Computed values

## wet-etch step in which aqueous OH⁻ breaks the SiF-Si dimer backbond of the H-capped Si9 cage cut from Si(100), 3 additional explicit water molecules, 1 M etchant, associative mechanism
ωB97M-V/C-PCM//B3LYP-D4 results
remark: this method missed its lab check
Gibbs free energy of the reactant complex relative to the separated reactants at 25 °C: 41.8 kJ mol⁻¹
G_rel of the Si–O bond-forming, H-transfer transition state TS1 (25 °C, zero at separated reactants): 37.6 kJ mol⁻¹
Gibbs energy change from the separated reactants to the first intermediate (adduct) at 25 °C: -29.9 kJ mol⁻¹
G_rel of the second TS (Si–Si bond rupture, 25 °C, zero at the isolated reactants): -12.7 kJ mol⁻¹
Gibbs energy of the 2nd intermediate with respect to the infinitely separated reactants at 25 °C (bond ruptured, new group attached to the centre): -23.4 kJ mol⁻¹
ΔG(TS3, H transfer) vs. separated reactants at 25 °C: -10.8 kJ mol⁻¹